formula; case; theory; remark; result
gas-phase reaction Cr(hfac)3 → Cr(hfac)2 + hfac; hfac: hexafluoroacetylacetonato; a collision-limit estimate on r2SCAN-D4//PBE0-D3(BJ); not checked against measurements; "log10 of the upper-bound first-order rate constant (s⁻¹) in the high-pressure limit at 200 °C -18.1; log10 of the upper-bound first-order rate constant (s⁻¹) in the high-pressure limit at 300 °C -11.1; log10 of the upper-bound first-order rate constant (s⁻¹) in the high-pressure limit at 400 °C -6.1"
gas-phase reaction WEt6 → WEt5 + Et; -; a collision-limit estimate on r2SCAN-D4//PBE0-D3(BJ); "not checked against measurements; at the collision or kT/h limit"; log10 of the upper-bound first-order rate constant (s⁻¹) in the high-pressure limit at 400 °C 13.1
gas-phase reaction Ga(SiH3)Cl2 → Ga(SiH3)Cl + Cl; -; a collision-limit estimate on ωB97M(2)//PBE0-D3(BJ); not checked against measurements; "log10 of the upper-bound first-order rate constant (s⁻¹) in the high-pressure limit at 200 °C -29.6; log10 of the upper-bound first-order rate constant (s⁻¹) in the high-pressure limit at 300 °C -21.5; log10 of the upper-bound first-order rate constant (s⁻¹) in the high-pressure limit at 400 °C -15.9"
the gas-phase reaction Cr(Me-amd)3 → Cr(Me-amd)2 + Me-amd; Me-amd: N,N'-dimethylacetamidinato; a collision-limit estimate on ωB97M-V//PBE0-D3(BJ); not checked against measurements; "log10 of the upper-bound first-order rate constant (s⁻¹) in the high-pressure limit at 200 °C -10.8; log10 of the upper-bound first-order rate constant (s⁻¹) in the high-pressure limit at 300 °C -5.5; log10 of the upper-bound first-order rate constant (s⁻¹) in the high-pressure limit at 400 °C -1.8"
gas-phase reaction AlF3(PMe3) → AlF3 + PMe3; -; a collision-limit estimate on PBE0-D3(BJ); not checked against measurements; "log10 of the upper-bound first-order rate constant (s⁻¹) in the high-pressure limit at 200 °C 0.5; log10 of the upper-bound first-order rate constant (s⁻¹) in the high-pressure limit at 300 °C 3.5; log10 of the upper-bound first-order rate constant (s⁻¹) in the high-pressure limit at 400 °C 5.6"
gas-phase reaction NiI → Ni + I; -; a collision-limit estimate on ωB97M(2)//PBE0-D3(BJ); "not checked against measurements; spin-orbit coupling is treated only roughly; a ground state's spin is unsure"; "log10 of the upper-bound first-order rate constant (s⁻¹) in the high-pressure limit at 200 °C -18.9; log10 of the upper-bound first-order rate constant (s⁻¹) in the high-pressure limit at 300 °C -13.1; log10 of the upper-bound first-order rate constant (s⁻¹) in the high-pressure limit at 400 °C -8.9"
the gas-phase reaction MnCp(C2Me2)(CO)2 → MnCp(C2Me2)(CO) + CO; C2Me2: 2-butyne; a collision-limit estimate on ωB97M-V//PBE0-D3(BJ); "not checked against measurements; unsure, as CCSD(T) disagrees; a ground state's spin is unsure"; "log10 of the upper-bound first-order rate constant (s⁻¹) in the high-pressure limit at 200 °C 7.9; log10 of the upper-bound first-order rate constant (s⁻¹) in the high-pressure limit at 300 °C 9.9; log10 of the upper-bound first-order rate constant (s⁻¹) in the high-pressure limit at 400 °C 11.3"
the gas-phase reaction Pd(MeCp)(allyl) → Pd(MeCp) + allyl; -; a collision-limit estimate on PBE0-D3(BJ); not checked against measurements; "log10 of the upper-bound first-order rate constant (s⁻¹) in the high-pressure limit at 200 °C -11.7; log10 of the upper-bound first-order rate constant (s⁻¹) in the high-pressure limit at 300 °C -6.1; log10 of the upper-bound first-order rate constant (s⁻¹) in the high-pressure limit at 400 °C -2.2"
gas-phase reaction AgCl(C2H4) → AgCl + C2H4; -; a collision-limit estimate on CCSD(T)//PBE0-D3(BJ); not checked against measurements; "log10 of the upper-bound first-order rate constant (s⁻¹) in the high-pressure limit at 200 °C 4.4; log10 of the upper-bound first-order rate constant (s⁻¹) in the high-pressure limit at 300 °C 6.6; log10 of the upper-bound first-order rate constant (s⁻¹) in the high-pressure limit at 400 °C 8.2"
gas-phase reaction TaH2 → TaH + H; -; a collision-limit estimate on CCSD(T)//PBE0-D3(BJ); "not checked against measurements; spin-orbit coupling is treated only roughly; a ground state's spin is unsure; the program warned about an electronic state"; "log10 of the upper-bound first-order rate constant (s⁻¹) in the high-pressure limit at 200 °C -16.6; log10 of the upper-bound first-order rate constant (s⁻¹) in the high-pressure limit at 300 °C -11.0; log10 of the upper-bound first-order rate constant (s⁻¹) in the high-pressure limit at 400 °C -7.1"
the gas-phase reaction Ta(NtBu)(NEt2)3 → Ta(NtBu)(NEt2)2 + NEt2; -; a collision-limit estimate on r2SCAN-D4//PBE0-D3(BJ); not checked against measurements; "log10 of the upper-bound first-order rate constant (s⁻¹) in the high-pressure limit at 200 °C -17.8; log10 of the upper-bound first-order rate constant (s⁻¹) in the high-pressure limit at 300 °C -11.0; log10 of the upper-bound first-order rate constant (s⁻¹) in the high-pressure limit at 400 °C -6.2"
gas-phase reaction [Ag(NEt2)]2 → 2 Ag(NEt2); -; a collision-limit estimate on ωB97M-V//PBE0-D3(BJ); not checked against measurements; "log10 of the upper-bound first-order rate constant (s⁻¹) in the high-pressure limit at 200 °C -3.1; log10 of the upper-bound first-order rate constant (s⁻¹) in the high-pressure limit at 300 °C 1.0; log10 of the upper-bound first-order rate constant (s⁻¹) in the high-pressure limit at 400 °C 3.9"
the gas-phase reaction RuO4 → RuO3 + O; -; a collision-limit estimate on ωB97M(2)//PBE0-D3(BJ); not checked against measurements; "log10 of the upper-bound first-order rate constant (s⁻¹) in the high-pressure limit at 200 °C -25.2; log10 of the upper-bound first-order rate constant (s⁻¹) in the high-pressure limit at 300 °C -17.6; log10 of the upper-bound first-order rate constant (s⁻¹) in the high-pressure limit at 400 °C -12.3"
the gas-phase reaction BH3(PH3) → BH3 + PH3; -; a collision-limit estimate on ωB97M-V//PBE0-D3(BJ); not checked against measurements; "log10 of the upper-bound first-order rate constant (s⁻¹) in the high-pressure limit at 200 °C 7.0; log10 of the upper-bound first-order rate constant (s⁻¹) in the high-pressure limit at 300 °C 8.7; log10 of the upper-bound first-order rate constant (s⁻¹) in the high-pressure limit at 400 °C 9.9"
the gas-phase reaction AsH2(hmds) → AsH2 + hmds; hmds: bis(trimethylsilyl)amido; a collision-limit estimate on PBE0-D3(BJ); not checked against measurements; "log10 of the upper-bound first-order rate constant (s⁻¹) in the high-pressure limit at 200 °C -11.0; log10 of the upper-bound first-order rate constant (s⁻¹) in the high-pressure limit at 300 °C -5.7; log10 of the upper-bound first-order rate constant (s⁻¹) in the high-pressure limit at 400 °C -2.0"
gas-phase reaction [Sc(OH)3]2 → 2 Sc(OH)3; -; a collision-limit estimate on ωB97M(2)//PBE0-D3(BJ); not checked against measurements; "log10 of the upper-bound first-order rate constant (s⁻¹) in the high-pressure limit at 200 °C -11.4; log10 of the upper-bound first-order rate constant (s⁻¹) in the high-pressure limit at 300 °C -6.1; log10 of the upper-bound first-order rate constant (s⁻¹) in the high-pressure limit at 400 °C -2.4"
gas-phase reaction [InMe2(vinyl)]2 → 2 InMe2(vinyl); -; a collision-limit estimate on CCSD(T)//PBE0-D3(BJ); not checked against measurements; "log10 of the upper-bound first-order rate constant (s⁻¹) in the high-pressure limit at 200 °C 10.3; log10 of the upper-bound first-order rate constant (s⁻¹) in the high-pressure limit at 300 °C 11.9; log10 of the upper-bound first-order rate constant (s⁻¹) in the high-pressure limit at 400 °C 13.0"
gas-phase reaction SiH3(NH2) → SiH2(NH2) + H; -; a collision-limit estimate on ωB97M(2)//PBE0-D3(BJ); not checked against measurements; "log10 of the upper-bound first-order rate constant (s⁻¹) in the high-pressure limit at 200 °C -25.5; log10 of the upper-bound first-order rate constant (s⁻¹) in the high-pressure limit at 300 °C -18.1; log10 of the upper-bound first-order rate constant (s⁻¹) in the high-pressure limit at 400 °C -12.9"
gas-phase reaction InH(NMe2)2 → In(NMe2)2 + H; -; a collision-limit estimate on ωB97M(2)//PBE0-D3(BJ); not checked against measurements; "log10 of the upper-bound first-order rate constant (s⁻¹) in the high-pressure limit at 200 °C -16.2; log10 of the upper-bound first-order rate constant (s⁻¹) in the high-pressure limit at 300 °C -10.5; log10 of the upper-bound first-order rate constant (s⁻¹) in the high-pressure limit at 400 °C -6.5"
gas-phase reaction ZrF4(PMe3) → ZrF4 + PMe3; -; a collision-limit estimate on ωB97M(2)//PBE0-D3(BJ); not checked against measurements; "log10 of the upper-bound first-order rate constant (s⁻¹) in the high-pressure limit at 200 °C 8.6; log10 of the upper-bound first-order rate constant (s⁻¹) in the high-pressure limit at 300 °C 10.2; log10 of the upper-bound first-order rate constant (s⁻¹) in the high-pressure limit at 400 °C 11.3"
the gas-phase reaction BiFCl2 → BiCl2 + F; -; a collision-limit estimate on ωB97M(2)//PBE0-D3(BJ); not checked against measurements; "log10 of the upper-bound first-order rate constant (s⁻¹) in the high-pressure limit at 200 °C -27.6; log10 of the upper-bound first-order rate constant (s⁻¹) in the high-pressure limit at 300 °C -19.9; log10 of the upper-bound first-order rate constant (s⁻¹) in the high-pressure limit at 400 °C -14.5"
gas-phase reaction SiF3(Me-amd) → SiF3 + Me-amd; Me-amd: N,N'-dimethylacetamidinato; a collision-limit estimate on PBE0-D3(BJ); not checked against measurements; "log10 of the upper-bound first-order rate constant (s⁻¹) in the high-pressure limit at 200 °C -29.0; log10 of the upper-bound first-order rate constant (s⁻¹) in the high-pressure limit at 300 °C -20.5; log10 of the upper-bound first-order rate constant (s⁻¹) in the high-pressure limit at 400 °C -14.5"
the gas-phase reaction Zn(NMe2)(OH) → Zn(OH) + NMe2; -; a collision-limit estimate on PBE0-D3(BJ); not checked against measurements; "log10 of the upper-bound first-order rate constant (s⁻¹) in the high-pressure limit at 200 °C -10.7; log10 of the upper-bound first-order rate constant (s⁻¹) in the high-pressure limit at 300 °C -5.6; log10 of the upper-bound first-order rate constant (s⁻¹) in the high-pressure limit at 400 °C -2.1"
gas-phase reaction BiMe2F → BiMe2 + F; -; a collision-limit estimate on PBE0-D3(BJ); not checked against measurements; "log10 of the upper-bound first-order rate constant (s⁻¹) in the high-pressure limit at 200 °C -28.6; log10 of the upper-bound first-order rate constant (s⁻¹) in the high-pressure limit at 300 °C -20.7; log10 of the upper-bound first-order rate constant (s⁻¹) in the high-pressure limit at 400 °C -15.2"